Computed values

An added Cl atom (bonded to 1 O at 1.62 Å and 1 Ga at 2.40 Å with an angle of 94°; 1.2 Å into the amorphous Al2SiO5 from the interface at the Ga face (0001) of GaN) at a Ga dangling bond (backed by three N) with added Cl (charge +2; at the interface at the Ga face (0001) of GaN) in a stack of (0001) GaN capped with Al2SiO5 was studied in HSE (remark: one small model of the interface; includes a wider rearrangement of the stack; atoms move off their sites), where its chlorine partial atomic charge (IAO scheme, ground state) equals 0.52 e.